With rMS-RPBEl, we obtain for B2PAs [P-4m2] (-2.4% uniaxial strain along [100]) a strain energy of 8.482 meV atom⁻¹ and a uniaxial tensile stress (negative in compression) of -8.901 GPa. With PET-OMAD-S (machine-learned potential), we obtain for chalcopyrite magnesium silicon nitride [I$\bar{4}$2d, No. 122] (+2% (001) biaxial strain) a strain energy of 4.078 meV atom⁻¹ and an average of the two in-plane principal stresses (tension taken as positive) of 2.945 GPa. Calculations on Ca$_2$Cs$_4$Te$_3$S [Cm, No. 8] (+1.5% [001]/[010] shear strain) with GGA-PBEsol yield a strain energy of -0.064 meV atom⁻¹ and a shear stress σ$_s$ of 0.014 GPa. With rev-vdW-DF2, we obtain for YWN3 [R3c] (-1% uniaxial strain along [11-20]) a strain energy of 0.791 meV atom⁻¹ and a uniaxial tensile stress (negative in compression) of -2.134 GPa. With BEEF-vdW, we obtain for BaCF [C2/m, No. 12] (biaxially strained by +2.4% in the (001) plane, cell otherwise fixed) a strain energy of 6.574 meV atom⁻¹ and an average of the two in-plane principal stresses (tension taken as positive) of 2.042 GPa. With rigid-ion Morse (force field), we obtain for TiZn$_6$O$_8$ [Fm$\bar{3}$m, No. 225] (+1.5% axial strain along [111] at fixed cross-section) a strain energy of 2.021 meV atom⁻¹ and a uniaxial tensile stress (negative in compression) of 4.293 GPa. Calculations on Si$_4$C$_3$Ge [I$\bar{4}$2m, No. 121] (under uniaxial strain of -0.8% in the [001] direction) with GGA-PBEsol yield a strain energy of 0.558 meV atom⁻¹ and a uniaxial tensile stress (negative in compression) of -1.722 GPa. Calculations on Ta$_2$SrBa$_3$O$_9$ [P$\bar{3}$m1, No. 164] (-1.2% (10$\bar{1}$0) biaxial strain) with GGA-PBEsol yield a strain energy of 2.419 meV atom⁻¹ and an average of the two in-plane principal stresses (tension taken as positive) of -2.102 GPa.